Computed values

W (Im3̄m, No. 229), vacancy-assisted osmium migration, on the W sublattice, in a pair with one W vacancy by r2SCAN meta-GGA -> osmium Bader net charge in the minimum-energy state -1.08 e, m_Os, lowest-energy state 0 μ_B, relaxation volume Ω_rel of the lowest-energy state -7.0 Å^3, minimum Os-W distance in the ground state 2.70 Å
Si₂Ta (P6₂22, No. 180), vacancy-assisted osmium migration, on the Ta sublattice, in a pair with one Ta vacancy by r2SCAN meta-GGA -> Bader charge on Os at the saddle point -1.08 e, Os magnetic moment at the saddle point 0.01 μ_B, relaxation volume ΔV_rel at the transition state -1.4 Å^3, d_min(Os-Si) at the TS 2.53 Å, d_min(Os-Ta) at the TS 3.21 Å